Simulation summary

With PBEsol on HSE06 geometries, we obtain for a pair made of C-site F and a C-on-Si antisite in 4H-SiC (4H polytype, charge +2, spin 1/2, on the hexagonal site of Si and the quasi-cubic site of C, about Cs symmetry, nucleus: F with 2 Si at 1.89 Å, part of the defect, 2.7 Å from the atom with the most spin) (remark: in a test radical the isotropic part was over 25% off the all-electron value) a ¹⁹F isotropic hfc constant of 736 MHz and an anisotropic hf coupling A_aniso of ¹⁹F (A∥ = A_iso + 2A_aniso) of 3.99 MHz.
With HSE, we obtain for a pair made of O-site F and O-site C in α-Al2O3 (charge 0, spin 1/2, about C1 symmetry, nucleus: F with 2 Al at 1.84 to 1.90 Å, part of the defect, 2.71 Å from the atom with the most spin) (remark: in a test radical the isotropic part was over 25% off the all-electron value) a ¹⁹F isotropic hfc constant of -6.80 MHz and an anisotropic hf coupling A_aniso of ¹⁹F (A∥ = A_iso + 2A_aniso) of 4.69 MHz.